DFT results

| Compound | Space group | System | Functional | Remark | Result |
|---|---|---|---|---|---|
| MoReS₂Te₂(110) | Imm2, no. 44 | slab thickness = 10.0 Å | PBEsol | - | mean nearest-neighbor separation 2.449 angstrom; extent of the slab's atomic coordinates along the surface normal 9.160 angstrom; minimum interatomic distance 2.273 angstrom |
| Ga₂InP₂As(010) | Imm2, no. 44 | slab thickness = 12.0 Å | PBE | - | ionisation energy 5.02 eV |
| HfMoSe₃Te | P3m1, no. 156 | - | r²SCAN+rVV10 | - | a 3.512 angstrom; unit-cell parameter c 13.44 angstrom |
| ordered SnS₀.₅Se₀.₅ | Amm2, no. 38 | - | HSE06@PBE | doubtful: the k-points may have missed a band edge, or a crossing of bands | calculated minimum vertical band gap 1.179 eV |